amorphous InGaZnO4 with a low mass density of 4.75 g cm⁻³, Ga atom (bonded to 4 O; 2.46 Å from the defect) at interstitial H (charge -1; as a hydroxyl; nearest metals Ga at 2.5 Å, Zn at 2.7 Å, In at 2.8 Å, In at 3.1 Å and In at 3.1 Å)
functional: LAK on r2SCAN geometries
remark: such values missed their lab check; a learned potential made the glass; metals trap two of the electrons, and in HSE06 such forms are almost never as stable as charge +1; includes a lasting rearrangement of the glass
quadrupole coupling C_Q of ⁷¹Ga: -19.5 MHz